DFT results

We ran r2SCAN+U+rVV10 on Li3MnBr6 in P21/c and found that its magnetic moment per atom is 0.40 μ_B/atom.
When tetragonal Pd9FeTi2 in P4/mmm, tetragonal is calculated with DFT (r2SCAN), the magnetic moment per atom is 0.00 μ_B/atom.